DFT results

PBEsol+SOC predicts that a (100)-oriented GdKTe₄ surface in P4/nbm, tetragonal (6.7 Å thick layer) has a net magnetic moment μ of 1.16 μB/atom. r²SCAN gives a (001)-oriented Ni₄Pt₅ surface in C2/m, monoclinic (7.6 Å thick layer) a net magnetic moment μ of 0.60 μB/atom. HSE predicts that a (001)-oriented VAu₂BaSe₄ surface in I222, orthorhombic (8.3 Å thick layer) has a net magnetic moment μ of 0.12 μB/atom. GGA-PBEsol gives a (100)-oriented AlAg₂Co₃ surface in C2/m, monoclinic (8.1 Å thick layer) a net magnetic moment μ of 0.77 μB/atom. GGA-PBEsol predicts that a (101̄0)-oriented hcp erbium surface (6.1 Å thick layer) (remark: doubtful) has a net magnetic moment μ of 2.57 μB/atom. r²SCAN+rVV10 gives Pt₃Fe₂ in Fdd2, orthorhombic a net magnetic moment μ of 1.56 μB/atom. DFT-LDA gives IrCo in P-6m2 a net magnetic moment μ of 0.77 μB/atom. GGA-PBEsol gives Pb2HfRuO6 in I4/m a net magnetic moment μ of 0.20 μB/atom. rVV10 predicts that a sheet of VSnS4 in P2/c (2 layers) has a net magnetic moment μ of 0.17 μB/atom. HSE06+D3 gives a 2D form of CuB₂C₈N₈ (copper(II) tetracyanoborate) in C2/m, monoclinic (number of layers: 1) a net magnetic moment μ of 0.05 μB/atom. r²SCAN gives WMnGa₂O₈ in Cmmm, orthorhombic a net magnetic moment μ of 0.25 μB/atom. WC predicts that the (100) surface of CaFeNiSi2 in I-4m2 (9.7 Å film) has a net magnetic moment μ of 0.22 μB/atom. GGA-PBEsol predicts that a (110)-oriented Fe₂CsSe₃ surface in Cmcm, orthorhombic (7.4 Å thick layer) has a net magnetic moment μ of 0.20 μB/atom. BEEF-vdW predicts that a (0001) slab of Ni₃Ta (~13 Å thick, outermost Ni replaced by Co) has a net magnetic moment μ of 0.07 μB/atom. optB88-vdW gives a (112̄0)-oriented Al₅Co surface in P3̄m1, trigonal (8.4 Å thick layer) a net magnetic moment μ of 0.09 μB/atom. GGA-PBEsol gives the (11-20) surface of MoRu4Co in P-6m2 (5.4 Å film) a net magnetic moment μ of 0.31 μB/atom.